Calculations on Na3TeO3F3 [R3] with DFT-PBEsol (remark: without LO-TO splitting) yield a top zone-centre optical mode of 761 cm^-1.

Calculations on B2 CoGa [Pm-3m] (+3% biaxial strain in the (111) plane, other dimensions held) with DFT-HSE06 yield an electronic density of states near the Fermi level (within about 0.2 eV) of 0.300 states/eV per atom, an average band velocity magnitude at E<sub>F</sub> of 3.740 10⁵ m/s, an energy relative to the unstrained structure of 28.09 meV/atom and a mean in-plane stress σ<sub>∥</sub> (positive = tensile) of 12.03 GPa.

Calculations on Ga4AlP4As [I-4m2] with r2SCAN+SOC yield an average volume per atom of 21 Å^3/atom.

With DFT-HSE06, we obtain for GaAl3P3Sb [P3m1] an average volume per atom of 22 Å^3/atom.

With HSEsol, we obtain for Cd<sub>4</sub>Mg<sub>2</sub>S<sub>3</sub>Se<sub>3</sub> [P2/m] a calculated electronic band gap of 0.7 eV.

With DFT-r2SCAN, we obtain for Co<sub>2</sub>FeSn [P4/mmm] an average volume per atom of 13 Å^3/atom.

With r2SCAN+D3(BJ)-ATM, we obtain for Bi<sub>2</sub>FLuO<sub>4</sub> [C2/m] a formation enthalpy of -2.3 eV atom⁻¹.

With DFT-r2SCAN, we obtain for Hf2TaSe3Te3 [P3m1] (-1.5% biaxial strain in the (0001) plane) an electronic density of states near the Fermi level (within about 0.2 eV) of 0.386 states/eV per atom.

With Stillinger-Weber (force field), we obtain for Cd<sub>5</sub>SSe<sub>3</sub>Te [R3m] (+2.4% strain along the [11-20] axis, no transverse cell relaxation) a lowest zone-center optical phonon frequency (negative if imaginary) of 37.74 cm^-1.

With DFT-HSE06, we obtain for Ga<sub>4</sub>Ge<sub>3</sub>P<sub>4</sub>Si [Cm] a calculated smallest direct gap of 1.601 eV and a reciprocal of the direction-averaged inverse hole effective mass of 0.201 m0.

With DFT-r2SCAN, we obtain for AgCuScSn [F-43m] a formation enthalpy of -0.3 eV atom⁻¹.

Calculations on AlPtRuZn [F-43m] with DFT-PBEsol yield a formation enthalpy of -0.6 eV atom⁻¹.